Calculated properties

hexagonal GdO3Sc [P6_3/mmc]; r2SCAN; formation energy: -3.76 eV per atom
rhombohedral NOZr3 [R-3]; r2SCAN; formation energy: -1.95 eV per atom